fct CoPt (biaxial ε∥ = -1.5%, (001) plane) was studied in OFR2 (remark: doubtful), where its E(ε) − E(0) equals 8.155 meV per atom.

Zr2Se3Te (C2/m) (+1% uniaxial strain along [010]) was studied in r2SCAN+D3(BJ), where its E(ε) − E(0) equals 0.746 meV per atom and its uniaxial normal stress (compression negative) equals 0.953 GPa.

C17H15NO4 (P1) (-2% biaxial strain in the (001) plane) was studied in PET-MAD-S 1.6+D3(BJ) (machine-learned potential), where its E(ε) − E(0) equals 0.200 meV per atom and its average of the two in-plane principal stresses (tension taken as positive) equals -0.213 GPa.

Within PBEsol, Ga2AlAs3 (Cmc21) (-1.5% uniaxial strain along [100]) is found to have an E(ε) − E(0) of 1.838 meV per atom and a uniaxial normal stress (compression negative) of -1.696 GPa.

Ga2Y3Zn (I4/mmm, No. 139) (biaxial ε∥ = -1.5%, (001) plane) was studied in SevenNet-0 (machine-learned potential), where its E(ε) − E(0) equals 2.169 meV per atom and its average of the two in-plane principal stresses (tension taken as positive) equals -0.988 GPa.

Ca3Ga2O6 (I4/mmm, No. 139) (+2% uniaxial deformation along [100]) was studied in SCAN, where its E(ε) − E(0) equals 0.761 meV per atom and its uniaxial normal stress (compression negative) equals 1.224 GPa.

Within HSE06, TaRu2In (Fm-3m) (+2.25% shear strain between [110] and [001]) is found to have an E(ε) − E(0) of 3.636 meV per atom and a τ_shear of 3.283 GPa.

Within MACE-MPA-0 (machine-learned potential), TeZr2 (Cmcm, No. 63) (biaxial ε∥ = +1.5%, (010) plane) is found to have an E(ε) − E(0) of 4.921 meV per atom and an average of the two in-plane principal stresses (tension taken as positive) of 2.345 GPa.

Mo4Ti5 (P-3m1, No. 164) (biaxial ε∥ = -2.4%, (10-10) plane) was studied in EAM (force field), where its E(ε) − E(0) equals 18.34 meV per atom and its average of the two in-plane principal stresses (tension taken as positive) equals -7.589 GPa.

Cd3MgSe4 (C2/m, No. 12) (+3% uniaxial deformation along [100]) was studied in CHGNet 0.3.0 (machine-learned potential), where its E(ε) − E(0) equals 1.818 meV per atom and its uniaxial normal stress (compression negative) equals 0.852 GPa.

Within r²SCAN, scheelite O4ScV (-2.4% uniaxial deformation along [110], cell otherwise fixed) is found to have an E(ε) − E(0) of 5.611 meV per atom and a uniaxial normal stress (compression negative) of -6.598 GPa.

Ga4AlInN6 (R3) (+2% biaxial strain in the (11-20) plane) was studied in SevenNet-0 (machine-learned potential), where its E(ε) − E(0) equals 9.081 meV per atom and its average of the two in-plane principal stresses (tension taken as positive) equals 5.875 GPa.

Ag (Fm-3m) (+1.5% biaxial strain in the (111) plane) was studied in LDA (remark: doubtful: the k-mesh, or the interpolation on it, may be too coarse), where its E(ε) − E(0) equals 4.849 meV per atom and its average of the two in-plane principal stresses (tension taken as positive) equals 3.064 GPa.

Within Stillinger-Weber (force field), Cd6Hg2S7Se (P3m1, No. 156) (biaxial ε∥ = -1%, (11-20) plane) is found to have an E(ε) − E(0) of 1.972 meV per atom and an average of the two in-plane principal stresses (tension taken as positive) of -1.260 GPa.

delafossite AlCuO2 (R-3m, No. 166) (-2% uniaxial deformation along [0001]) was studied in PET-MAD-S 1.6 (machine-learned potential), where its E(ε) − E(0) equals 7.120 meV per atom and its uniaxial normal stress (compression negative) equals -11.54 GPa.

LaSi2SrZn2 (P-3m1, No. 164) (biaxial ε∥ = +0.75%, (0001) plane) was studied in SevenNet-l3i5 (machine-learned potential), where its E(ε) − E(0) equals 0.952 meV per atom and its average of the two in-plane principal stresses (tension taken as positive) equals 0.855 GPa.

Within SevenNet-l3i5 (machine-learned potential), IrTa9 (C2/m, No. 12) (-1% uniaxial deformation along [010]) is found to have an E(ε) − E(0) of 0.578 meV per atom and a uniaxial normal stress (compression negative) of -1.013 GPa.

CoInMn2 (F-43m, No. 216) (+2.4% (001) biaxial strain, out-of-plane dimension fixed) was studied in PET-OMat-S (machine-learned potential), where its E(ε) − E(0) equals 17.11 meV per atom and its average of the two in-plane principal stresses (tension taken as positive) equals 7.169 GPa.

Within r²SCAN, CdHg3S4 (R3m, No. 160) (+2.4% uniaxial deformation along [11-20]) is found to have an E(ε) − E(0) of 2.004 meV per atom and a uniaxial normal stress (compression negative) of 1.053 GPa.

Within PET-OMat-S (machine-learned potential), Ga7N2P5 (I-4m2, No. 119) (+1.5% uniaxial deformation along [001]) is found to have an E(ε) − E(0) of 1.317 meV per atom and a uniaxial normal stress (compression negative) of 1.567 GPa.

Within PET-MAD-S 1.6 (machine-learned potential), Be2STe3Zn2 (R3m, No. 160) (shear strain of +1.12% between the [11-20] and [0001] directions) is found to have an E(ε) − E(0) of 0.278 meV per atom and a τ_shear of 0.344 GPa.

Within PBEsol, cooperite (PtS) (biaxial ε∥ = +1.5%, (001) plane) is found to have an E(ε) − E(0) of 3.601 meV per atom and an average of the two in-plane principal stresses (tension taken as positive) of 2.390 GPa.

Ca2CrP3 (P-1) (-3% biaxial strain in the (001) plane) was studied in PET-OMAD-S (machine-learned potential), where its E(ε) − E(0) equals 8.965 meV per atom and its average of the two in-plane principal stresses (tension taken as positive) equals -2.780 GPa.

P5Y (P21/m, No. 11) (+2% uniaxial deformation along [100]) was studied in PBEsol, where its E(ε) − E(0) equals 2.009 meV per atom and its uniaxial normal stress (compression negative) equals 1.708 GPa.

Within MACE-MPA-0 (machine-learned potential), Ta2RuPt (Cmmm) (+0.8% uniaxial strain along [001]) (remark: doubtful) is found to have an E(ε) − E(0) of 0.452 meV per atom and a uniaxial normal stress (compression negative) of 1.134 GPa.

Within LDA, GaInSSe (R3m, No. 160) (biaxial ε∥ = +0.8%, (0001) plane) is found to have an E(ε) − E(0) of 1.037 meV per atom and an average of the two in-plane principal stresses (tension taken as positive) of 0.835 GPa.

AlAs2Ga3P2 (Fmm2, No. 42) (+1.5% (100) biaxial strain, out-of-plane dimension fixed) was studied in r²SCAN, where its E(ε) − E(0) equals 5.648 meV per atom and its average of the two in-plane principal stresses (tension taken as positive) equals 2.829 GPa.

Within PET-OMat-S (machine-learned potential), HfZnZr4 (P4/mmm, No. 123) (biaxial ε∥ = +1.5%, (100) plane) is found to have an E(ε) − E(0) of 4.271 meV per atom and an average of the two in-plane principal stresses (tension taken as positive) of 2.010 GPa.

ZrPd5Ga (P4/mmm) (-2% uniaxial strain along [001]) was studied in HSE06 (remark: doubtful), where its E(ε) − E(0) equals 3.018 meV per atom.

CuScSeTe (R3m, No. 160) (-3% uniaxial deformation along [11-20]) was studied in PBEsol, where its E(ε) − E(0) equals 3.017 meV per atom and its uniaxial normal stress (compression negative) equals -1.132 GPa.

Se2Te4W3 (P-6m2, No. 187) (biaxial ε∥ = +1%, (0001) plane) was studied in rev-vdW-DF2, where its E(ε) − E(0) equals 2.493 meV per atom and its average of the two in-plane principal stresses (tension taken as positive) equals 1.643 GPa.

Within PET-OMat-S (machine-learned potential), As2FePdSr (F222, No. 22) (+2.4% uniaxial deformation along [001], cell otherwise fixed) is found to have an E(ε) − E(0) of 1.603 meV per atom and a uniaxial normal stress (compression negative) of 1.013 GPa.